Computed values

Q: What does SevenNet-0 (machine-learned potential) give for MgSc2GeO6 (space group No. 187)?
A: The elastic stiffness constant C44 is 91.64 GPa, the Poisson's ratio ν_H in the Hill approximation is 0.325, the longitudinal sound velocity v_l (polycrystalline) is 7.605 km/s, the S-wave velocity of the polycrystalline material is 3.877 km/s and the θ_D^el is 572.0 K.

Q: What does PET-MAD-S 1.6 (machine-learned potential) give for Ga5As2Bi3 (space group No. 119)?
A: The elastic stiffness constant C44 is 40.61 GPa, the Poisson's ratio ν_H in the Hill approximation is 0.245, the longitudinal sound velocity v_l (polycrystalline) is 3.685 km/s, the S-wave velocity of the polycrystalline material is 2.141 km/s and the θ_D^el is 232.5 K.